Computed values

| formula | space group | system | functional | remark | result |
|---|---|---|---|---|---|
| SnSi3C2Ge2 | Cm | -0.5% biaxial strain in the (001) plane | GGA-PBE | - | mean density of states in a window of roughly ±0.2 eV centred on E_F 0.098 states/eV per atom; energy relative to the unstrained structure 0.470 meV atom⁻¹; mean in-plane stress σ_∥ (positive = tensile) -0.905 GPa |
| CsCl-type NiAl | - | -1.5% isotropic strain within the (001) plane | GGA-PBE | - | mean density of states in a window of roughly ±0.2 eV centred on E_F 0.415 states/eV per atom; Fermi-surface average of v_F 7.260 10⁵ m/s |
| MgGa2P2 | R-3m | lattice fixed to that of MgGa2As2 | GGA-PBE | - | mean density of states in a window of roughly ±0.2 eV centred on E_F 0.100 states/eV per atom |
| IrCo2 | P-3m1 | pressurized to 5 GPa | GGA-PBE | not the ground state | mean density of states in a window of roughly ±0.2 eV centred on E_F 1.282 states/eV per atom; Fermi-surface average of v_F 3.252 10⁵ m/s; spin polarization near E_F -15.46 %; largest on-site spin moment 1.648 Bohr magnetons |